formula	symmetry	system	theory	result
tetragonal SrNi2Ge2	I4/mmm, tetragonal	(101) slab, 15.3 Å film	vdW-DF2	electronic DOS in a window of about ±0.2 eV centered on the Fermi energy 0.537 states/eV per atom
orthorhombic HfZr2N	Cmc21, orthorhombic	(100) slab, 4.8 Å film	r²SCAN+SOC	electronic DOS in a window of about ±0.2 eV centered on the Fermi energy 0.912 states/eV per atom
YbPb3	-	(111)-cut slab, about 8 Å thick	LDA	electronic DOS in a window of about ±0.2 eV centered on the Fermi energy 0.639 states/eV per atom
tetragonal Hf2Ge	I4/mcm, tetragonal	(100) slab, 6.5 Å film	PBEsol	electronic DOS in a window of about ±0.2 eV centered on the Fermi energy 0.852 states/eV per atom
tetragonal Y5Ru4Ni	P4/mmm, tetragonal	-	optB86b-vdW	electronic DOS in a window of about ±0.2 eV centered on the Fermi energy 0.583 states/eV per atom
hexagonal MnPt3	P63/mmc, hexagonal	(0001) slab, 4.5 Å film	GAM	electronic DOS in a window of about ±0.2 eV centered on the Fermi energy 0.946 states/eV per atom; max. atomic spin moment ms 4.198 μ_B
monoclinic Fe5Pt5Pd2	C2/m, monoclinic	(100) slab, 6.0 Å film	r2SCAN	electronic DOS in a window of about ±0.2 eV centered on the Fermi energy 0.737 states/eV per atom; near-EF spin polarization -45.91 %; max. atomic spin moment ms 3.412 μ_B
orthorhombic Ca3Pt2Au	Cmmm, orthorhombic	-	optPBE-vdW	electronic DOS in a window of about ±0.2 eV centered on the Fermi energy 0.309 states/eV per atom
tetragonal HfZr2CN2	I4/mmm, tetragonal	(100) slab, 9.7 Å film	HSE06	electronic DOS in a window of about ±0.2 eV centered on the Fermi energy 0.326 states/eV per atom
RuZn4	I4/m	(110) surface, 4.4 Å film	HSE06	electronic DOS in a window of about ±0.2 eV centered on the Fermi energy 0.358 states/eV per atom
Mn2Ga5	-	(100)-cut slab, about 9 Å thick, with In for the outermost Ga	r2SCAN	electronic DOS in a window of about ±0.2 eV centered on the Fermi energy 0.403 states/eV per atom; near-EF spin polarization -10.44 %; max. atomic spin moment ms 3.452 μ_B
tetragonal ZrAg4	I4/m, tetragonal	-	r2SCAN	electronic DOS in a window of about ±0.2 eV centered on the Fermi energy 0.396 states/eV per atom